1. Ba2CN2BrI (Cm): SCAN m$_h$* (harmonic average over directions) 1.618 m₀
2. AgScSe$_2$ (#156): PBEsol ΔH$_f$ -1.06 eV atom⁻¹
3. MnCu2SnTe3Se (Cm): HSE06 largest local magnetic moment (spin contribution) 4.551 μ_B
4. YTeH (P63/mmc): PBEsol average volume per atom 18.9 A^3/atom
5. GeSiC (#44), +1.5% uniaxial deformation along [100]: r2SCAN (remark: without LO-TO splitting) ω$_{max}$(Γ) 679 cm⁻¹
6. Na5Ga2 (R-3m): HSE06 average volume per atom 26.2 A^3/atom
7. CaBa (#166): r2SCAN intrinsic resistivity at 300 K 65.7 μΩ·cm
8. PdNa$_2$S$_2$ (#36): r2SCAN calculated band-gap energy 1.19 eV